{"formula": "gaseous [Cd(NEt2)2]2", "xc": "PBE0-D3(BJ)", "minimum Cd-N distance from the central atom to a ligand [Å]": 2.050, "maximum centre–ligand Cd–N bond distance [Å]": 2.265, "IAO charge on the central Cd [e]": 1.34, "Bader partial charge on the Cd centre [e]": 1.05, "interatomic distance between the two central atoms [Å]": 3.227}
{"formula": "gaseous [Cd(NMe2)2]2", "xc": "PBE0-D3(BJ)", "minimum Cd-N distance from the central atom to a ligand [Å]": 2.027, "maximum centre–ligand Cd–N bond distance [Å]": 2.304, "IAO charge on the central Cd [e]": 1.34, "Bader partial charge on the Cd centre [e]": 1.05, "interatomic distance between the two central atoms [Å]": 3.235}
{"formula": "gaseous [Cd(NH2)2]2", "xc": "PBE0-D3(BJ)", "minimum Cd-N distance from the central atom to a ligand [Å]": 2.042, "maximum centre–ligand Cd–N bond distance [Å]": 2.225, "IAO charge on the central Cd [e]": 1.34, "Bader partial charge on the Cd centre [e]": 1.04, "interatomic distance between the two central atoms [Å]": 3.307}